[r²SCAN] monoclinic Y4CNS2 (P2/m): yttrium 4d occupation number per atom = 1.7, DOS-weighted average of E − E_F over occupied Y 4d states = -3.47 eV, carbon 2p occupation number per atom = 3.4, DOS-weighted average of E − E_F over occupied C 2p states = -2.17 eV, nitrogen 2p occupation number per atom = 4.2, DOS-weighted average of E − E_F over occupied N 2p states = -3.57 eV
[r2SCAN+U] orthorhombic LiTiO2 (Fddd): titanium 3d occupation number per atom = 2.2, VBM-referenced center of mass of the occupied Ti 3d partial DOS = -3.85 eV, oxygen 2p occupation number per atom = 5.1, VBM-referenced center of mass of the occupied O 2p partial DOS = -5.30 eV